Formula  Symmetry  System  Theory  Remark  Result
Rh2Pt9Au  P4/mmm  neutral Au on the Pt site (site 3 of 4), 24-atom cell  DFT-r2SCAN  -  density of states within about 0.4 eV of the Fermi energy 1.411 states/eV per atom
TiMnCo4  F-43m  substitutional Cu impurity at the Co site, 1 in 16  r2SCAN+rVV10  doubtful  density of states within about 0.4 eV of the Fermi energy 0.848 states/eV per atom; DOS spin polarization near EF -46.93 %; cell spin magnetic moment 35.83 μB; largest on-site spin moment 3.792 μB
IrPt  P4/nmm  substitutional Rh impurity at the Ir site, 1 in 16  HISS  -  density of states within about 0.4 eV of the Fermi energy 0.702 states/eV per atom
Ag4Cu  I4/mmm  -  r2SCAN+SOC  -  density of states within about 0.4 eV of the Fermi energy 0.252 states/eV per atom
NiAs-type ScTe  P63/mmc  W substituting for Sc, 25% W  SOGGA11  -  density of states within about 0.4 eV of the Fermi energy 0.780 states/eV per atom
In4Ga3AlSe8  P-42m  substitutional Cd impurity at the In site, 1 in 8  DFT-HSE06  -  density of states within about 0.4 eV of the Fermi energy 0.089 states/eV per atom
IrAg8  I4/mmm  neutral Ag vacancy (next to 10 Ag and 2 Ir), 27-atom cell  DFT-r2SCAN  -  density of states within about 0.4 eV of the Fermi energy 0.460 states/eV per atom
Ti4CO5  P-1  neutral Ti monovacancy (next to 2 C and 4 O), 30-atom cell  DFT-HSE06  -  density of states within about 0.4 eV of the Fermi energy 0.172 states/eV per atom
PtPd3Bi8  R-3  neutral Pt on the Bi site (next to 1 Bi and 3 Pd), 24-atom cell  r2SCAN+SOC  -  density of states within about 0.4 eV of the Fermi energy 0.484 states/eV per atom
hafnium diantimonide (HfSb2)  P4/nmm  neutral Sb monovacancy (5-fold site), 24-atom cell  DFT-HSE06  -  density of states within about 0.4 eV of the Fermi energy 0.315 states/eV per atom
Ca6As3O2  Fmmm  substitutional P impurity at the As site (8-fold site), 1 in 9  DFT-r2SCAN  -  density of states within about 0.4 eV of the Fermi energy 0.506 states/eV per atom
Sc2NiAl  Pmm2  neutral Sc monovacancy (14-fold site), 32-atom cell  SG4  -  density of states within about 0.4 eV of the Fermi energy 0.701 states/eV per atom
YSc4  C2/m  -  r2SCAN+D3(BJ)  -  density of states within about 0.4 eV of the Fermi energy 1.724 states/eV per atom
Ti3Sn  Pm-3m  substitutional Be impurity at the Sn site, 1 in 8  r2SCAN+SOC  -  density of states within about 0.4 eV of the Fermi energy 1.307 states/eV per atom
Y4GaAsS2  P2/m  neutral Ga-on-S antisite (site 1 of 2), 32-atom cell  DFT (LDA)  -  density of states within about 0.4 eV of the Fermi energy 0.432 states/eV per atom
NiCu3Al2  P3m1  substitutional Si impurity at the Al site (site 3 of 4), 6.25% Si  r2SCAN+rVV10  doubtful: the cells may be in different spin or electronic states, so their differences needn't come from the stated change  density of states within about 0.4 eV of the Fermi energy 0.455 states/eV per atom; cell spin magnetic moment 1.907 μB
NpAsSe  P4/nmm  neutral Np monovacancy, 24-atom cell  DFT (LDA)  -  density of states within about 0.4 eV of the Fermi energy 1.837 states/eV per atom; DOS spin polarization near EF 85.51 %; cell spin magnetic moment 22.66 μB; largest on-site spin moment 3.130 μB
L11 PtCu  -  substitutional Mo impurity at the Cu site, 1 in 16  DFT-r2SCAN  -  density of states within about 0.4 eV of the Fermi energy 0.551 states/eV per atom
Rh3Pt5  I4/mmm  substitutional Ag impurity at the Pt site (next to 6 Pt and 6 Rh), 1 in 20  DFT-PBEsol  -  density of states within about 0.4 eV of the Fermi energy 1.538 states/eV per atom
Pd3In  Pm-3m  -  HISS  -  density of states within about 0.4 eV of the Fermi energy 0.410 states/eV per atom
ScFe2CP  Cmcm  neutral Fe monovacancy, 30-atom cell  DFT (LDA)  -  density of states within about 0.4 eV of the Fermi energy 0.606 states/eV per atom
Ca2Pd3AgAs4  P-4m2  substitutional Cd impurity at the Ag site, 1 in 4  DFT-PBEsol  -  density of states within about 0.4 eV of the Fermi energy 0.342 states/eV per atom
LaNiSiN  P4/nmm  neutral La monovacancy, 32-atom cell  vdW-DF2  -  density of states within about 0.4 eV of the Fermi energy 0.455 states/eV per atom
LaCo2BP  I4mm  Y substituting for La, 1 in 5  DFT-PBEsol  -  density of states within about 0.4 eV of the Fermi energy 0.606 states/eV per atom